Calculated properties

Within r2SCAN, tetragonal AgCuGa2Se4 (I-4) is found to have a total magnetic moment per atom of 0.00 Bohr magnetons per atom.
cubic SrLa3Te4 (Pm-3m) was studied in r2SCAN, where its total magnetic moment per atom equals 0.00 Bohr magnetons per atom.